TASK gives V_O–H complex near the a-Al₂O₃/a-InGa₃Zn₂O₈ interface (a-Al₂O₃ side of interface 1, d = 1.2 Å) (remark: one site in one model; the passivant doesn't stay bonded at the defect; includes a wider rearrangement of the stack; its depth differs with its charge; the same calculation in HSE06 missed its lab check) a transition level above valence band of amorphous InGa3Zn2O8 (+3/+1) of 1.73 eV.
r2SCAN meta-GGA gives oxygen vacancy near the a-HfO₂/a-InGa₃Zn₂O₈ interface (a-InGa₃Zn₂O₈ side of interface 2, d = 0.7 Å) (remark: one site in one model; one charge is only metastable; the glass itself may hold the carrier; a lower structure may be missing; the same calculation in HSE06 missed its lab check) a transition level above valence band of amorphous InGa3Zn2O8 (+2/0) of 2.31 eV.